Computed values

At the r2SCAN meta-GGA level, the 10 non-hydroxyl O atoms (those within 4 Å of the defect) at interstitial H (charge +1; as a hydroxyl; nearest metals Zn at 2.4 Å, Zn at 2.4 Å, In at 2.5 Å, Ga at 2.6 Å and Ga at 2.9 Å) in non-crystalline InGaZnO4 formed by cooling at 3 kelvin per picosecond (remark: not checked against measurements; a learned potential made the glass; includes a lasting rearrangement of the glass; without the cell's charged background, about 0.2 eV higher per unit of positive charge) shows a mean O 1s binding energy shift in the initial-state approximation, relative to the same atoms without the defect of 0.09 eV.